According to binary-encounter-Bethe (BEB) theory on G0W0 levels//ωB97X-D3(BJ), gaseous OsMe (name: methylosmium) (remark: not checked against measurements) has an electron-impact TICS at 8 eV of 0.198 Å², an electron-impact TICS at 10 eV of 0.998 Å², an electron-impact TICS at 12 eV of 2.15 Å², an electron-impact TICS at 15 eV of 3.87 Å², an electron-impact TICS at 20 eV of 6.42 Å² and an electron-impact TICS at 30 eV of 9.35 Å². At the binary-encounter-Bethe (BEB) theory on G0W0 levels//ωB97X-D3(BJ) level, gaseous Li(Me-amd) (name: (N,N'-dimethylacetamidinato)lithium) (remark: not checked against measurements) shows an electron-impact TICS at 8 eV of 0.245 Å², an electron-impact TICS at 10 eV of 0.875 Å², an electron-impact TICS at 12 eV of 1.93 Å², an electron-impact TICS at 15 eV of 3.91 Å², an electron-impact TICS at 20 eV of 8.06 Å² and an electron-impact TICS at 30 eV of 13.7 Å². At the binary-encounter-Bethe (BEB) theory on G0W0 levels//ωB97X-D3(BJ) level, gaseous Nb(SH)4 (name: tetrakis(sulfanyl)niobium) (remark: not checked against measurements) shows an electron-impact TICS at 8 eV of 0.00490 Å², an electron-impact TICS at 10 eV of 0.295 Å², an electron-impact TICS at 12 eV of 1.94 Å², an electron-impact TICS at 15 eV of 5.66 Å², an electron-impact TICS at 20 eV of 11.3 Å² and an electron-impact TICS at 30 eV of 18.1 Å². At the binary-encounter-Bethe (BEB) theory on Hartree-Fock orbitals with an ωB97M-V threshold level, gaseous Mg(NEtMe)2 (name: bis(ethylmethylamido)magnesium) (remark: not checked against measurements) shows an electron-impact TICS at 8 eV of 0.203 Å², an electron-impact TICS at 10 eV of 0.988 Å², an electron-impact TICS at 12 eV of 1.87 Å², an electron-impact TICS at 15 eV of 3.90 Å², an electron-impact TICS at 20 eV of 8.89 Å² and an electron-impact TICS at 30 eV of 16.3 Å². At the binary-encounter-Bethe (BEB) theory on G0W0 levels//ωB97X-D3(BJ) level, gaseous Sn(NMe2) (name: (dimethylamido)tin) (remark: not checked against measurements) shows an electron-impact TICS at 8 eV of 0.544 Å², an electron-impact TICS at 10 eV of 1.45 Å², an electron-impact TICS at 12 eV of 2.55 Å², an electron-impact TICS at 15 eV of 4.18 Å², an electron-impact TICS at 20 eV of 7.19 Å² and an electron-impact TICS at 30 eV of 11.0 Å². According to binary-encounter-Bethe (BEB) theory on Hartree-Fock orbitals with an ωB97M-V threshold, gaseous Rh(NH3) (name: amminerhodium) (remark: not checked against measurements) has an electron-impact TICS at 8 eV of 0.627 Å², an electron-impact TICS at 15 eV of 4.35 Å², an electron-impact TICS at 20 eV of 6.40 Å² and an electron-impact TICS at 30 eV of 9.07 Å². According to binary-encounter-Bethe (BEB) theory on G0W0 levels//ωB97X-D3(BJ), gaseous AlMe(iBu) (name: isobutyl(methyl)aluminium) (remark: not checked against measurements) has an electron-impact TICS at 8 eV of 0.202 Å², an electron-impact TICS at 10 eV of 0.693 Å², an electron-impact TICS at 12 eV of 1.42 Å², an electron-impact TICS at 15 eV of 3.68 Å², an electron-impact TICS at 20 eV of 8.23 Å² and an electron-impact TICS at 30 eV of 14.3 Å². At the binary-encounter-Bethe (BEB) theory on G0W0 levels//ωB97X-D3(BJ) level, gaseous Mo(C2H4)(CO)3 (name: tricarbonyl(ethylene)molybdenum) (remark: not checked against measurements) shows an electron-impact TICS at 8 eV of 0.0913 Å², an electron-impact TICS at 10 eV of 1.12 Å², an electron-impact TICS at 12 eV of 2.23 Å², an electron-impact TICS at 15 eV of 4.01 Å², an electron-impact TICS at 20 eV of 8.37 Å² and an electron-impact TICS at 30 eV of 14.8 Å².